## gaseous Ru(PhEt)(cod), name: (1,5-cyclooctadiene)(ethylbenzene)ruthenium
binary-encounter-Bethe (BEB) theory on G0W0 levels//ωB97X-D3(BJ) results
remark: not checked against measurements
total electron-impact ionization cross section at 50 eV: 50.2 Å²
total electron-impact ionization cross section at 70 eV: 52.1 Å²
total electron-impact ionization cross section at 100 eV: 50.1 Å²
total electron-impact ionization cross section at 200 eV: 39.1 Å²
total electron-impact ionization cross section at 500 eV: 22.7 Å²
total electron-impact ionization cross section at 1000 eV: 13.7 Å²

## gaseous PH(NMe2), name: (dimethylamido)hydridophosphorus
binary-encounter-Bethe (BEB) theory on G0W0 levels//ωB97X-D3(BJ) results
remark: not checked against measurements
total electron-impact ionization cross section at 50 eV: 12.3 Å²
total electron-impact ionization cross section at 70 eV: 12.8 Å²
total electron-impact ionization cross section at 100 eV: 12.2 Å²
total electron-impact ionization cross section at 200 eV: 9.41 Å²
total electron-impact ionization cross section at 500 eV: 5.41 Å²
total electron-impact ionization cross section at 1000 eV: 3.25 Å²

## gaseous Sc(NH2)(NEtMe)2, name: amidobis(ethylmethylamido)scandium
binary-encounter-Bethe (BEB) theory on G0W0 levels//ωB97X-D3(BJ) results
remark: not checked against measurements
total electron-impact ionization cross section at 50 eV: 29.4 Å²
total electron-impact ionization cross section at 70 eV: 30.9 Å²
total electron-impact ionization cross section at 100 eV: 29.9 Å²
total electron-impact ionization cross section at 200 eV: 23.7 Å²
total electron-impact ionization cross section at 500 eV: 13.8 Å²
total electron-impact ionization cross section at 1000 eV: 8.37 Å²

## gaseous B(OH2), name: aquaboron
binary-encounter-Bethe (BEB) theory on G0W0 levels//ωB97X-D3(BJ) results
remark: not checked against measurements
total electron-impact ionization cross section at 50 eV: 5.46 Å²
total electron-impact ionization cross section at 70 eV: 5.54 Å²
total electron-impact ionization cross section at 100 eV: 5.24 Å²
total electron-impact ionization cross section at 200 eV: 4.06 Å²
total electron-impact ionization cross section at 500 eV: 2.36 Å²
total electron-impact ionization cross section at 1000 eV: 1.43 Å²

## gaseous P(vinyl)2, name: divinylphosphorus
binary-encounter-Bethe (BEB) theory on G0W0 levels//ωB97X-D3(BJ) results
remark: not checked against measurements
total electron-impact ionization cross section at 50 eV: 14.0 Å²
total electron-impact ionization cross section at 70 eV: 14.5 Å²
total electron-impact ionization cross section at 100 eV: 13.7 Å²
total electron-impact ionization cross section at 200 eV: 10.5 Å²
total electron-impact ionization cross section at 500 eV: 6.02 Å²
total electron-impact ionization cross section at 1000 eV: 3.61 Å²

## gaseous As(NMe2), name: (dimethylamido)arsenic
binary-encounter-Bethe (BEB) theory on G0W0 levels//ωB97X-D3(BJ) results
remark: not checked against measurements; a ground state's spin is unsure
total electron-impact ionization cross section at 50 eV: 12.5 Å²
total electron-impact ionization cross section at 70 eV: 12.9 Å²
total electron-impact ionization cross section at 100 eV: 12.2 Å²
total electron-impact ionization cross section at 200 eV: 9.39 Å²
total electron-impact ionization cross section at 500 eV: 5.37 Å²
total electron-impact ionization cross section at 1000 eV: 3.22 Å²

## gaseous Cr(CO)2, name: dicarbonylchromium
binary-encounter-Bethe (BEB) theory on G0W0 levels//ωB97X-D3(BJ) results
remark: not checked against measurements; spin-contaminated
total electron-impact ionization cross section at 50 eV: 10.4 Å²
total electron-impact ionization cross section at 70 eV: 11.3 Å²
total electron-impact ionization cross section at 100 eV: 11.4 Å²
total electron-impact ionization cross section at 200 eV: 9.68 Å²
total electron-impact ionization cross section at 500 eV: 6.08 Å²
total electron-impact ionization cross section at 1000 eV: 3.80 Å²

## gaseous Sr(C5Me5)2, name: bis(pentamethylcyclopentadienyl)strontium
binary-encounter-Bethe (BEB) theory on G0W0 levels//ωB97X-D3(BJ) results
remark: not checked against measurements
total electron-impact ionization cross section at 50 eV: 57.9 Å²
total electron-impact ionization cross section at 70 eV: 59.9 Å²
total electron-impact ionization cross section at 100 eV: 57.2 Å²
total electron-impact ionization cross section at 200 eV: 44.3 Å²
total electron-impact ionization cross section at 500 eV: 25.5 Å²
total electron-impact ionization cross section at 1000 eV: 15.3 Å²